Calculated properties

According to HSE, a neutral F vacancy in a sheet of ZrP2O6F2 (33-atom cell) (remark: doubtful) has an electron affinity of 4.0 eV.
At the r²SCAN level, Ti at the Al position in BiAlMg2O6 (R3, rhombohedral) (1 in 4) shows a lattice constant a of 5.189 Å, a lattice constant c of 13.90 Å, a mean distance from the doped site to its 6 nearest neighbours of 1.979 Å and a change in volume per atom of 2.050 %.
According to r²SCAN, the (010) surface of BeCuGaSe3 (Cm) (3.8 Å film) has an electron affinity of 3.5 eV.
At the r²SCAN level, a neutral Sr vacancy in Sr3SbBr3 (Pm-3m, cubic) (28-atom cell) shows a computed widest gap near the Fermi level of 2.074 eV and a computed gap between filled and empty levels of 0.000 eV.
According to HISS, Ba3Au8Sn3 (P-1) has a density of states within about 0.4 eV of the Fermi level of 0.342 states/eV per atom.
According to GGA-PBEsol, a (001)-oriented B20 manganese monosilicide surface (P2_13, cubic) (6.7 Å film) has a work function of 4.4 eV.
According to GGA-PBEsol, Cd substituting for Al (site 1 of 5) in Ga3Al5N7P (P3m1) (1 in 15) has a computed gap between filled and empty levels of 0.000 eV.
According to r²SCAN+SOC, ScHf2Zr4 (R-3m) (remark: doubtful: it includes the strain energy of another functional's geometry) has an energy of formation of 0.0 eV per atom.
According to r²SCAN, the (110) surface of InAl2As3 (Cmc21) (12.3 Å film) has a computed smallest direct gap of 2.005 eV.
At the GGA-PBEsol level, SnFe5 (P2/m, monoclinic) shows a lattice constant a of 4.056 Å, a lattice constant b of 4.056 Å, a lattice constant c of 4.909 Å, a density of 8.985 g/cm³, a mean distance to the nearest neighbour of 2.457 Å and a mean distance from Sn to its 14 nearest neighbours of 2.705 Å.
According to r²SCAN, S at the N position (next to 2 Ge) in ZnY2GeN4 (Pm, monoclinic) (1 in 16) has a lattice constant a of 5.288 Å, a lattice constant b of 3.598 Å, a lattice constant c of 6.748 Å, a mean distance from the doped site to its 2 nearest neighbours of 2.591 Å and a change in volume per atom of 2.435 %.
At the r²SCAN level, BeCd2Zn5Te8 (R3m) shows a lattice constant a of 4.353 Å and a lattice constant c of 86.08 Å.
At the WC level, HfZr3Se4H8 (R3m) shows a volume of 12 Å³ per atom.
According to r²SCAN, Fe6CoPt (P4/mmm) has a density of states within about 0.4 eV of the Fermi level of 0.420 states/eV per atom, a spin polarisation near the Fermi level of -40.30 % and a largest spin moment on one atom of 3.095 μB.
At the vdW-DF2 level, Zn2Sn4CdBeTe8 (P-1, triclinic) (remark: doubtful: it includes the strain energy of another functional's geometry) shows an energy of mixing from CdSn2ZnTe4 and BeSn2ZnTe4 in the C2/m structure of 5.501 meV/atom.
At the PET-OMat-S (machine-learned potential) level, a (11-20)-oriented α-iron(III) oxide surface (4.7 Å film) shows a surface energy of 1.2 J/m². Experimentally, Fe2O3 (haematite, R-3c) has a mean surface energy of 1.357 J/m² (surface free energy in vacuo).
According to r²SCAN, Sb at the Nb position (site 1 of 2) in Nb3CN2 (R32, rhombohedral) (1 in 24) has a lattice constant a of 5.231 Å, a lattice constant c of 16.59 Å, a mean distance from the doped site to its 6 nearest neighbours of 2.334 Å and a change in volume per atom of 1.235 %.
At the r²SCAN level, a (10-10)-oriented Ga3Rh2RuSc3 surface (P-62m, hexagonal) (6.3 Å film) shows a density of states within about 0.2 eV of the Fermi level of 0.603 states/eV per atom.
At the r²SCAN+D3(BJ) level, a neutral Se vacancy (site 1 of 2) in Hf2NbSe2Te4 (P3m1) (36-atom cell, from the pure elements) shows a defect formation energy of 4.4 eV.
According to PET-OMat-S (machine-learned potential), ZrTa3W8 (P3m1) has an energy of formation of 0.0 eV per atom.
At the r²SCAN level, ScIn2Ga2N5 (Cm) shows a volume of 14 Å³ per atom.
At the r²SCAN level, NbK3O2SeS (Cm, monoclinic) shows a bulk modulus of 16 GPa.
According to LDA, P substituting for Te (8-fold site) in Y7Co2Te2 (Imm2) (1 in 6) (remark: doubtful: it includes the strain energy of another functional's geometry) has a substitution energy of 0.0 eV.
At the PBEsol+DMFT level, PdSn2 (Fm-3m) shows a largest lasting moment of a d shell in the paramagnet of 0.012 μB and a largest instantaneous moment of a d shell of 0.711 μB.
At the HSE level, NiCoMnSe3 (P2_1/m, monoclinic) (remark: doubtful) shows a net moment of 0.8 μB per atom.
At the PET-MAD-S 1.6 (machine-learned potential) level, Al5P3As2 (C2, monoclinic) shows a volume of 21 Å³ per atom.
According to GGA-PBEsol, F substituting for N (site 4 of 4) in TaNb6C3N4 (Cm) (1 in 12) has a density of states within about 0.4 eV of the Fermi level of 0.419 states/eV per atom.
According to GGA-PBEsol, a (100)-oriented AlIn4As2Sb3 surface (Imm2, orthorhombic) (8.9 Å film) has an ionization potential of 4.7 eV.
At the r²SCAN level, Na at the Mg position in MgCN2 (magnesium cyanamide) (R-3m, rhombohedral) (1 in 16) shows a substitution energy of 3.0 eV.
According to HSE, Ag at the Sr position in scheelite-type strontium molybdate (I4_1/a, tetragonal) (1 in 4) (remark: doubtful: it includes the strain energy of another functional's geometry) has a substitution energy of 8.9 eV.
According to r²SCAN, a (100)-oriented Al4GaPSb4 surface (Imm2, orthorhombic) (8.5 Å film) has a surface energy of 0.6 J/m².
According to r²SCAN, the (100) surface of LaOBr (lanthanum oxybromide) (P4/nmm, tetragonal) (12.3 Å film) has an electron affinity of 1.5 eV.